First-principles data

Task: estimate the r²SCAN+rVV10 result for SnCdRbBr6 (space group P-31c, No. 163).
Answer: magnetic moment 0.00 μB per atom

Task: estimate the r2SCAN result for Ni2ZrMg (space group Fm-3m, No. 225).
Answer: magnetic moment 0.00 μB per atom

Task: estimate the r²SCAN+rVV10 result for Ti3Te4 (space group C2/m, No. 12).
Answer: magnetic moment 0.05 μB per atom

Task: estimate the r2SCAN result for V3CrIn2C2 (space group P3m1).
Answer: magnetic moment 0.00 μB per atom

Task: estimate the r2SCAN result for MnAs2 (space group Pnnm).
Answer: magnetic moment 0.00 μB per atom

Q: What does r²SCAN+U give for WInO2 (space group C2/m, No. 12)?
A: The magnetic moment is 0.00 μB per atom.

Task: estimate the r2SCAN result for Al3Pu(BO3)4 (space group C2).
Answer: magnetic moment 0.25 μB per atom

Q: What does r²SCAN+U give for MnBaF6 (space group Fm-3m, No. 225)?
A: The magnetic moment is 0.00 μB per atom.

Q: What does r2SCAN give for Ru5CoNb6 (space group C2/m, No. 12)?
A: The magnetic moment is 0.14 μB per atom.

Task: estimate the r²SCAN+rVV10 result for PaCe2Rb3Te6 (space group C2/m, No. 12).
Answer: magnetic moment 0.33 μB per atom

Task: estimate the r²SCAN+U result for K2FeF6 (space group C2/m).
Answer: magnetic moment 0.44 μB per atom

Task: estimate the r2SCAN result for Au2La6S (space group P2_1/c, No. 14).
Answer: magnetic moment 0.17 μB per atom

Q: What does r2SCAN give for Ca3GaO (space group Pm-3m)?
A: The magnetic moment is 0.00 μB per atom.

Q: What does r2SCAN give for Pd3V (space group Pm-3m, No. 221)?
A: The magnetic moment is 0.00 μB per atom.

Task: estimate the r2SCAN result for RhNiCo (space group Imm2, No. 44).
Answer: magnetic moment 1.23 μB per atom

Task: estimate the r²SCAN+U result for Fr2NaMoF6 (space group Fm-3m).
Answer: magnetic moment 0.30 μB per atom

Task: estimate the r²SCAN+U+rVV10 result for Cs3K3MnCl8 (space group R-3m).
Answer: magnetic moment 0.33 μB per atom

Q: What does r²SCAN+U+rVV10 give for Rb3LiV2Cl9 (space group C2/m)?
A: The magnetic moment is 0.00 μB per atom.

Q: What does r²SCAN+rVV10 give for La2CoS (space group Cmcm)?
A: The magnetic moment is 0.00 μB per atom.

Task: estimate the r²SCAN+U result for Ti7MgK3O16 (space group P1, No. 1).
Answer: magnetic moment 0.04 μB per atom

Task: estimate the r2SCAN result for Fe3Mo2Si (space group P6_3/mmc, No. 194).
Answer: magnetic moment 1.23 μB per atom

Task: estimate the r2SCAN result for Ag3Na4RbF12 (space group Im-3, No. 204).
Answer: magnetic moment 0.10 μB per atom

Task: estimate the r2SCAN result for OsUB4 (space group Cmmm, No. 65).
Answer: magnetic moment 0.00 μB per atom

Task: estimate the r2SCAN result for Fe3Ce4B6 (space group R-3m, No. 166).
Answer: magnetic moment 0.00 μB per atom

Task: estimate the r²SCAN+U+rVV10 result for Fe2Tl3NaCl8 (space group C2, No. 5).
Answer: magnetic moment 0.00 μB per atom

Q: What does r2SCAN give for MgCrAu14 (space group P4/mmm)?
A: The magnetic moment is 0.27 μB per atom.

Task: estimate the r2SCAN result for TiFeIrGa (space group F-43m).
Answer: magnetic moment 0.00 μB per atom

Q: What does r²SCAN+U give for Na3VAsO7C (space group P2_1/m, No. 11)?
A: The magnetic moment is 0.00 μB per atom.

Q: What does r2SCAN give for In3Zr2Sc (space group Cmmm, No. 65)?
A: The magnetic moment is 0.17 μB per atom.

Q: What does r²SCAN+U give for RbNiScF6 (space group Imma)?
A: The magnetic moment is 0.00 μB per atom.

Task: estimate the r²SCAN+U result for UScMg2O6 (space group R3, No. 146).
Answer: magnetic moment 0.10 μB per atom

Q: What does r²SCAN+rVV10 give for C18H26Mo4N6O14 (space group P-1, No. 2)?
A: The magnetic moment is 0.00 μB per atom.